Simulation summary

Formula, System, Method, Remark, Result
substitutional chlorine impurity (Cl_O) in an amorphous oxide of Ga and Zn in the atomic ratio 1:5, "at an O site originally bonded to Zn at 1.96 Å, Zn at 2.00 Å, Zn at 2.02 Å, Zn at 2.03 Å", DD-PBE0, a learned potential made the glass; not checked against measurements; one site in one model, reaction energy ΔE for V_O (charge 0) + ½Cl2 → filled site (charge +1) with EF at the conduction band minimum (negative if favourable) -1.70 eV; reaction energy ΔE for V_O (charge +2) + ½Cl2 → filled site (charge +1) with EF at the conduction band minimum (negative if favourable) -3.81 eV
"(Sr, Ge)-codoped w-AlN with Sr on 12.5% and Ge on 12.5% of cation sites", "stress-free, one quasi-random Al36Sr6Ge6N48 cell", DFT-r2SCAN, -, clamped static relative permittivity perpendicular to the c axis 9.45; static relative permittivity εr along c at constant strain 10.53
gaseous Si(CH2tBu)F3, name: trifluoro(neopentyl)silane, B2GP-PLYP-D3(BJ)//ωB97X-D3(BJ), not checked against measurements, IP_vert 11.25 eV; IE_ad (cation made up of loosely associated fragments) 9.78 eV
wurtzite-type AlN with indium substituted on 16.7% of the cation sites, "(0001) film at 0% biaxial strain, one quasi-random Al40In8N48 cell", DFT-r2SCAN, the same calculation in r2SCAN+rVV10 missed its lab check, "ordinary component of the high-frequency dielectric tensor, E ⊥ c 4.57; optical dielectric constant along the c-axis 4.77"
CH3C adsorbate on (021)-oriented C49 TiSi2 terminated by its Si plane (lattice constants a < c < b), -, optB88-vdW//rev-vdW-DF2, the same calculation in rev-vdW-DF2 missed its lab check, formation energy referenced to gas-phase CH4 and H2 1.41 eV
free-standing wurtzite (P6_3mc) ZnO(10-10) slab with 6 cation layers, "2×1 cell, with 1 × (O added as a peroxide) on each face per 34 Å² cell", r2SCAN+rVV10, not checked against measurements, "layer-averaged bond length for cation layer 1 (layer 1 outermost, both faces averaged) 1.929 Å; layer-averaged bond length for cation layer 2 (layer 1 outermost, both faces averaged) 1.969 Å; layer-averaged bond length for cation layer 3 (layer 1 outermost, both faces averaged) 1.969 Å"
N on O's site in amorphous In-Ga-Zn oxide (In:Ga:Zn = 1:3:2), "charge -1, as a nitride ion, with N bonded to Ga at 1.81 Å, Ga at 1.83 Å, Ga at 1.84 Å", DFT-r2SCAN, a learned potential made the glass, wavenumber of the highest harmonic normal mode of the defect in a frozen host 853 cm^-1; Bader effective charge of that N -1.66 e
zinc-blende SiGe, "F_{i}, an ordered alloy, charge -1", DFT-r2SCAN, -, Bader charge on a single Si atom at 1.8 Å from the defect centre 0.91 e; 3-atom average of the Si net atomic charge (Bader) at 2.5 Å from the defect center 0.44 e; 3-atom average of the Ge net atomic charge (Bader) at 2.7 Å from the defect center -0.33 e; 3-atom average of the Ge net atomic charge (Bader) at 2.9 Å from the defect center -0.30 e; Bader charge on a single Ge atom at 4.4 Å from the defect centre -0.31 e; 4-atom average of the Si net atomic charge (Bader) at 4.5 Å from the defect center 0.36 e
amorphous InGaZnO_x (In/Ga/Zn molar ratio 1/1/4), "O atom (bonded to 1 In and 3 Zn at 1.88 to 2.13 Å), defect-free, quenched sample 4", r2SCAN with semicore states, such values missed their lab check; a learned potential made the glass, ¹⁷O quadrupole coupling C_Q (eQV_zz/h) -1.89 MHz
bare W(110), "reaction HfCp(NMe2)3 → Hf(C5H5)(NMe2)2* + NMe2* (HfCp(NMe2)3 = (cyclopentadienyl)tris(dimethylamido)hafnium) at a full inhibitor layer of 2,2,6,6-tetramethyl-3,5-heptanedione (enol) (bound by Hthd → C11H19O2* + ½ H2; 1.3 per nm²), 1.48 nm² cell, gas at 10 Pa", transition-state theory on rev-vdW-DF2//r2SCAN+rVV10, "not checked against measurements; from a constrained structure, not a true saddle; the final products' energy is unknown; the inhibitors move aside, over an unknown barrier; with estimated vibrations", "log10 of the site-normalized net reaction rate in s⁻¹ at 150 °C, with competing channels neglected -39.8; log10 of the site-normalized net reaction rate in s⁻¹ at 250 °C, with competing channels neglected -33.5; log10 of the site-normalized net reaction rate in s⁻¹ at 350 °C, with competing channels neglected -29.3"
isolated neutral Zn–Pb atom pair, "lowest electronic state found, relative to the separate atoms", scalar-relativistic PBE0, not checked against measurements, interatomic potential energy U(r) at r = 0.35 Å 8563.1 eV; interatomic potential energy U(r) at r = 0.4 Å 5888.5 eV; interatomic potential energy U(r) at r = 0.45 Å 4169.1 eV; interatomic potential energy U(r) at r = 0.5 Å 2989.1 eV; interatomic potential energy U(r) at r = 0.6 Å 1575.7 eV; interatomic potential energy U(r) at r = 0.7 Å 886.4 eV
the gas-phase dissociative electron attachment e⁻ + Au(OH) → Au + OH⁻, -, PBE0-D3(BJ)//ωB97X-D3(BJ), not checked against measurements, thermochemical threshold Eth(0 K) 0.67 eV